With DD-PBE0 on HSE06 geometries, we obtain for an yttrium atom occupying a zirconium lattice site paired with a lanthanum atom occupying a zirconium lattice site in m-ZrO2 (charge -1, spin 1/2, about C1 symmetry, nucleus: Zr with 7 O at 2.02 to 2.37 Å, 2.08 Å from the atom with the most spin) (remark: this charge is never the stable one; the isotropic part lacks core polarization) an axial ⁹¹Zr hyperfine coupling b (A∥ = a + 2b) of -1.05 MHz.

With r2SCAN with HSE06 band edges, we obtain for a cobalt interstitial in ferroelectric LiTaO3 (atoms exchanged with reservoirs of the pure elements) (remark: a lower state may be missing; not checked against measurements) a formation energy with Fermi level in mid gap of 0.20 eV and a most stable charge with Fermi level in mid gap of 3 e.

Calculations on interstitial germanium diffusion in hexagonal Ti5Si3 (space group P63/mcm) with RPBE on r2SCAN geometries (remark: not checked against measurements) yield a migration barrier (along [001]) of 2.41 eV, a upper bound on the migration barrier (in all three dimensions) of 4.86 eV, a solution energy at the highest saddle (against bulk Ge) of 2.33 eV, an energy of the true interstitial above the lowest form, where it takes a host atom's site of 0.09 eV and a migration barrier as a true interstitial, never resting on a host atom's site of 2.32 eV.

With DFT-r2SCAN, we obtain for an O atom (bonded to 1 In and 3 Zn at 1.92 to 2.13 Å) in amorphous In-Ga-Zn oxide (In:Ga:Zn = 2:1:3) (defect-free, quenched sample 3) (remark: such values missed their lab check; a learned potential made the glass) a quadrupole coupling C_Q of ¹⁷O of -1.65 MHz and a field-gradient asymmetry η of 0.82.

With DFT-r2SCAN, we obtain for H-decorated P_Si near the (001) Si–HfSiO4 interface (d = 3.2 Å into Si, interface 1: upper Si(001)/HfSiO4) (remark: one site in one model; not checked against measurements) a binding energy (positive if bound) relative to a free H atom (Fermi level at mid-gap of Si) of 1.87 eV and a binding energy (positive if bound) relative to a free H atom (Fermi level at the CBM of Si) of 2.25 eV.

Calculations on a C atom (bonded to O and 2 C) of intact adsorbed hexafluoroacetylacetone (enol) on bare AlN (10-10) substrate (adsorption density 1.08 nm⁻²) with r2SCAN ΔSCF on r2SCAN+rVV10 geometries (remark: not checked against measurements; at best metastable, as a reacted form is lower; less sure, as electrons probably drifted into a level that the hole pulls down) yield a core-level C 1s binding-energy shift (relative to C bonded to O and 2 C in gaseous Hhfac, 1.23, 1.43 and 1.54 Å from its heavy neighbours) of -2.66 eV and a final-state (screening) part of the C 1s shift (relative to C bonded to O and 2 C in gaseous Hhfac, 1.23, 1.43 and 1.54 Å from its heavy neighbours) of -1.39 eV.

Calculations on H_i near SiO2/4H-SiC on the polar (0001) and (0001̄) faces (model 3) (0.1 Å into the amorphous SiO2 from interface 2, the C face, (000-1), of 4H-SiC against SiO2, bonded to 1 C at charge +1, bonded to 1 Si at charge -1) with DFT-r2SCAN (remark: one site in one model; a metastable level in HSE06; the same calculation in HSE06 missed its lab check) yield a transition level above valence band of 4H-SiC (+1/0) of 2.58 eV.

With transition-state theory on PBEsol with r2SCAN+rVV10's prefactor, we obtain for one Al adatom at the A step of Zn(0001), the step with a square microfacet (remark: the same calculation in r2SCAN+rVV10 missed its lab check on barriers; the adatom is metastable, as it's lower once it enters or rearranges the surface; only a scale, as the barrier is under 3 kT) a rate per path of descending the step by a hop (250 °C) of 1.2e+11 s⁻¹ and a rate per path of descending the step by a hop (400 °C) of 2.2e+11 s⁻¹.

With harmonic transition-state theory on RPBE//rev-vdW-DF2, we obtain for Al–H bond scission in AlH* to give Al* and H* on Al-terminated Ni2Al3(10-11) a log10 of the forward rate constant in s⁻¹ (200 °C) of 7.6, a log10 of the forward rate constant in s⁻¹ (300 °C) of 8.6, a log10 of the forward rate constant in s⁻¹ (400 °C) of 9.2 and a log10 of the backward rate constant in s⁻¹ (300 °C, per site at unit coverages) of 6.8.

Calculations on a zirconium atom occupying a silicon lattice site paired with a fluorine atom occupying an oxygen lattice site in α-quartz SiO2 (charge 0, spin 1/2, about C1 symmetry, nucleus: F with 1 Si at 1.69 Å and 1 Zr at 2.24 Å, part of the defect, 2.24 Å from the atom with the most spin) with DFT-HSE06 (remark: this charge is never the stable one; in a test radical the isotropic part was over 25% off the all-electron value) yield a principal ¹⁹F hyperfine value (smallest in size) of 400 MHz, a principal ¹⁹F hyperfine value (middle in size) of 408 MHz, a principal ¹⁹F hyperfine value (largest in size) of 772 MHz and a core-polarization part of the isotropic ¹⁹F hyperfine coupling of -74.1 MHz.

Calculations on an In atom (with a share of the trapped electrons; neighbours O at 2.10, 2.12, 2.18 and 2.34 Å; nearest metal In at 2.93 Å; 1.58 Å from the defect) at an O vacancy with one H 4.2 Å away (charge -1; as H on metal; the missing O was bonded to 2 In, 1 Ga and 1 Zn; the metals nearest to the vacant site are In at 1.6 Å, In at 2.0 Å, Zn at 2.2 Å, Ga at 3.3 Å and Ga at 3.4 Å) in InGaZnO4 (amorphous) with DFT-r2SCAN (remark: a learned potential made the glass; metals trap two of the electrons, and in HSE06 such forms are almost never as stable as charge +1) yield a gain of s electrons in the atom's sphere (relative to the same atom without the defect) of 0.07.

Calculations on chlorine transfer to the surface (SiHCl3* → SiHCl2* + Cl*) on Si-terminated CoSi2(111) with an initial Si adatom density of 16.1 nm⁻² (lateral cell area: 1.12 nm²) with RPBE//rev-vdW-DF2 yield a reverse activation barrier from the separately adsorbed products of 1.67 eV and an energy of the transition state relative to the gas-phase reactant of 1.26 eV.

With rev-vdW-DF2, we obtain for CuI* → Cu* + I* on θ-CuAl2(001) (Al-terminated) with 6.2 C2H5/nm² preadsorbed (lateral cell area: 1.46 nm²) (remark: this method puts whole depositions too far uphill; the surface itself rearranges; the layer rearranges into a higher form than its reference, and a lower one may exist; the layer rearranges into a lower form than its reference; an adsorbed atom has sunk below the surface; the layer has a lower arrangement that the search missed) a reaction energy (each species adsorbed separately) of -0.10 eV.

Calculations on the protolytic elimination of HF from ReF6 + HCOOH to form Re(HCOO)F5 in the gas phase with transition-state theory with Eckart tunneling on PW6B95-D3(BJ)//ωB97X-D3(BJ) (remark: the same calculation in ωB97M-V missed its lab check on rates; strong spin-orbit coupling is left out) yield a log10 of the rate constant in cm³ molecule⁻¹ s⁻¹ (100 °C, high-pressure limit) of -21.3, a log10 of the rate constant in cm³ molecule⁻¹ s⁻¹ (200 °C, high-pressure limit) of -19.9, a log10 of the rate constant in cm³ molecule⁻¹ s⁻¹ (300 °C, high-pressure limit) of -19.0 and a log10 of the rate constant in cm³ molecule⁻¹ s⁻¹ (400 °C, high-pressure limit) of -18.4.

With DFT-r2SCAN, we obtain for an ordered substitutional alloy with Cd occupying 1/8 of the In sites in InP (space group F-43m) (neutral In7CdP8 supercell, space group F-43m, (111)[11-2] shear, all other stress components relaxed) a strain normal to the plane (at 1.4% shear strain) of 0.0 %, a strain normal to the plane (at 3.5% shear strain) of 0.0 %, a strain normal to the plane (at 7% shear strain) of -0.1 %, a strain normal to the plane (at 10.5% shear strain) of -0.2 %, a strain normal to the plane (at 14% shear strain) of -0.4 % and a strain normal to the plane (at 17.5% shear strain) of -0.5 %.

With r2SCAN+rVV10//rev-vdW-DF2, we obtain for dissociation of adsorbed Al(N(CH3)2)(CH3O) into adsorbed Al(CH3O) and adsorbed N(CH3)2 on Al-terminated D023-ZrAl3(110) (remark: this method puts whole depositions too far uphill) a reaction energy (each species adsorbed separately) of -0.02 eV.

With HSE06 (relaxed in HSE06), we obtain for H interstitial in an amorphous In-Ga mixed oxide (In:Ga = 2:1 by moles of metal) (E_F at CBM, ½H2 as reference state, 180-atom structure no. 5) (remark: a learned potential made the glass; the activation energy is too high, to judge by measurements) a lowest formation energy plus long-range migration barrier (charge +1) of 0.11 eV.

Calculations on the Ge(GeH3)2(OH)-H + HO2⁻ reaction (aqueous Ge–H oxidation, Ge cluster model) (+3 explicit H2O, 1 M etchant, 1-step oxidation) with ωB97M-V/C-PCM//B3LYP-D4 (remark: this method missed its lab check; probably too high, as this functional overestimates saddles with a long O-O bond; ωB97M-V's barriers for Ge and SiGe are far above those from measured etch rates) yield a Gibbs energy barrier at 25 °C (largest rise from the reactants or any minimum reached first) of 109.0 kJ/mol and a log10 of the Eyring rate per bond in s⁻¹ (25 °C, 1 mol/L of etchant) of -6.3.

With r2SCAN + transition-state theory with a kT/h prefactor, we obtain for a Si dangling bond backed by two O and one Si near the SiO2/Si(001) interface (model 2) (0.9 Å into the amorphous SiO2 from interface 1, total charge 0, reaction: Si-H + H2S → Si-SH + H2) (remark: one path at one site in one model; not checked against measurements) a log10 of the zero-point-corrected forward rate per second (at 125 °C) of -6.8, a log10 of the zero-point-corrected forward rate per second (at 400 °C) of 1.5, a log10 of the zero-point-corrected reverse rate per second (at 125 °C) of -2.6 and a log10 of the zero-point-corrected reverse rate per second (at 400 °C) of 4.0.

Calculations on Ga on Al's site next to interstitial O in alpha-Al2O3 (space group R-3c) (charge -1, spin 1/2, about C1 symmetry, nucleus: O with 3 Al at 1.85 to 1.98 Å and 1 O at 1.86 Å, part of the defect and with the most spin) with DFT-HSE06 (remark: this charge is never the stable one) yield a net p spin on the atom (in its PAW sphere) of 0.431 electrons.

With PBEsol on HSE06 geometries, we obtain for a technetium atom occupying a titanium lattice site in rutile (TiO2) (spin-3/2 center with charge -2, near-Cs symmetry) (remark: this charge is never the stable one) a net spin on all the O atoms of 0.43 electrons, a net spin on all the Tc atoms of 1.49 electrons and a net spin on all the Ti atoms of 1.08 electrons.

With DFT-HSE06, we obtain for Sn on Ga's site next to a vacancy of Ga in zinc-blende GaAs (space group F-43m) (in its lowest form at each charge) a transition level above the valence band top at a hydrostatic volume change of -1.5% (-1/-2) of 0.486 eV, a transition level above the valence band top at a hydrostatic volume change of +1.5% (-1/-2) of 0.506 eV, a transition level above the valence band top at +2% biaxial strain in the (001) plane in the most favourable orientation (-1/-2) of 0.393 eV, a transition level above the valence band top at -1% strain under uniaxial stress along [110] in the most favourable orientation (-1/-2) of 0.460 eV and a transition level above the valence band top at +1% strain under uniaxial stress along [110] in the most favourable orientation (-1/-2) of 0.482 eV.

Calculations on a missing oxygen atom paired with a lanthanum atom occupying a hafnium lattice site in HfZrO4 (space group Pc) (polar orthorhombic phase, Hf and Zr in alternate (001) planes, charge 0, spin 1/2, on the O site with 2 Hf and 1 Zr at a mean 2.11 Å, about C1 symmetry, nucleus: O with 1 Hf at 2.10 Å, 2 Zr at 2.13 to 2.26 Å and 1 La at 2.49 Å, 5.95 Å from the atom with the most spin) with PBEsol on HSE06 geometries yield an isotropic ¹⁷O hyperfine coupling a of -8.19 MHz, an axial ¹⁷O hyperfine coupling b (A∥ = a + 2b) of -1.04 MHz and a net spin on the atom (in its Voronoi cell) of 0.009 electrons.

With r2SCAN+rVV10//rev-vdW-DF2, we obtain for the decomposition of *CHOH to *CH and *OH over ScSi(010) terminated by both Sc and Si (lattice constants c < a < b) (remark: not checked against measurements) a reaction energy (each species adsorbed separately) of -2.28 eV.

With r2SCAN+rVV10, we obtain for the band of the antisymmetric Ge-H stretch of GeH3 bonded to Ge (2 modes per cell) at the reacting site after the step GeH4(g) → GeH3* + H* (at the two atoms of one dimer (bare Ge and bare Ge)) on clean 2×1-reconstructed Ge(001) surface (A_cell = 2.6 nm²) (remark: the product may have lower forms) a harmonic wavenumber (intensity-weighted mean) of 2138 cm-1, an anharmonic wavenumber (Morse estimate) of 2060 cm-1 and a harmonic wavenumber with D in place of H of 1524 cm-1.

Calculations on a gold atom occupying a titanium lattice site in tetragonal Ti2CN (space group I41/amd) (ordered alloy) with DFT-r2SCAN (remark: not checked against measurements) yield a solution energy (against bulk Au and bulk Ti) of 8.23 eV.

With PBEsol on HSE06 geometries, we obtain for a missing oxygen atom paired with a sodium atom occupying a zinc lattice site in wurtzite ZnO (space group P63mc) (charge 0, spin 1/2, about Cs symmetry, nucleus: O with 4 Zn at 1.93 to 2.01 Å, 3.24 Å from the atom with the most spin, mean of 2 alike) (remark: this charge is never the stable one) an isotropic ¹⁷O hyperfine coupling a of -20.2 MHz, an axial ¹⁷O hyperfine coupling b (A∥ = a + 2b) of -4.19 MHz, a quadrupole coupling eQVzz/h of ¹⁷O of -0.79 MHz and a net spin on the atom (in its Voronoi cell) of 0.030 electrons.

Calculations on a freestanding 1.19 nm (10-10) film of hexagonal Re (space group P63/mmc) (10 atomic layers, Re termination top and bottom, bulk-truncated d_12 = 0.80 Å) with PBEsol on rescaled r2SCAN geometries (remark: this method missed its lab check on elements' work functions) yield a work function of 4.80 eV.

Calculations on HCOOH adsorbed on (CH3)3CN-precovered Mo(110) with 1.7 (CH3)3CN per nm² (lateral cell area: 1.75 nm²) with r2SCAN+rVV10//rev-vdW-DF2 (remark: the same calculation in rev-vdW-DF2 missed its lab check on clean surfaces; the clean surface's cell may differ in width) yield a change in adsorption energy from the clean surface (positive if weaker) of -0.04 eV.

With harmonic transition-state theory on rev-vdW-DF2, we obtain for the splitting of surface-bound SiH2Cl2 into surface-bound SiH2Cl and one chlorine adatom on the Si termination of C54-TiSi2(111) precovered with CH3CH(CH3)O at an areal density of 4.4 nm⁻² (lateral cell area: 1.36 nm²) (remark: this method missed its lab check on clean surfaces' barriers; the surface itself rearranges; the layer rearranges into a higher form than its reference, and a lower one may exist; the layer has a lower arrangement that the search missed; counts from the reactant's rearranged layer; the top may be too high, as its layer is in a higher form than the reactant's; the search may have missed a lower arrangement of the layer; getting through the layer probably has a higher barrier) a log10 of the backward rate constant in s⁻¹ (300 °C, per site at unit coverages) of 5.6.

With HSE06 on r2SCAN geometries, we obtain for an O atom (bonded to 4 In; 3.16 Å from the defect) at an O vacancy with one H 2.7 Å away (charge -1; as H on metal; the missing O was bonded to 1 In, 1 Ga and 1 Zn; the metals nearest to the vacant site are Ga at 1.6 Å, Zn at 1.7 Å, In at 2.3 Å, Zn at 3.2 Å and Zn at 3.7 Å) in amorphous In-Ga-Zn oxide (In:Ga:Zn = 5:1:6) (remark: such values missed their lab check; a learned potential made the glass; it may ionize in a larger cell; metals trap two of the electrons, and in HSE06 such forms are almost never as stable as charge +1) a quadrupole coupling C_Q of ¹⁷O of 3.81 MHz.

Calculations on In_Al defect near the interface between amorphous Al2O3 and the amorphous InGaZn4O7 beneath it (layer: amorphous Al2O3, distance from interface 2: 5.1 Å, bonded atoms: 5 O) with DFT-HSE06 (remark: one site in one model; shallow levels aren't counted) yield a stable charge across the gap of amorphous InGaZn4O7 of 0.00 e.